crystal & space group & system & functional & result \\
\hline
orthorhombic ScPb$_2$ & Cmcm & - & r²SCAN & net magnetic moment 0.00 μB per atom \\
monoclinic KLiSi$_2$O$_5$ & P2$_1$ & gap: HSE06, wavelength: 589, thickness: 500 & r2SCAN with independent particles and HSE06's gap, where absorption reaches 1 per μm & photon energy at which absorption reaches 1 per μm 6.89 eV \\
tetragonal CaCuAsF & P4/nmm & - & r²SCAN & net magnetic moment 0.00 μB per atom \\
tetragonal Nb$_5$Te$_4$ & I4/m & - & PBE & formation energy -0.37 eV per atom \\
orthorhombic BaLaCuSe$_3$ & Cmcm & - & r²SCAN & calculated band gap 1.45 eV \\
Li4Ag2Ga & C2 & - & r2SCAN+rVV10 & volume 16.9 Å³ per atom \\
tetragonal ScNiIr$_2$B & P4/mbm & - & r²SCAN & largest atomic moment 0.95 μB; magnetisation 0.17 T; size of the spin polarisation at Fermi level 1 %; lead of parallel spins over the best other order 24 meV per magnetic atom \\
tetragonal KMnBr$_3$ & I4/mcm & - & r2SCAN+U+rVV10 & formation energy -1.54 eV per atom \\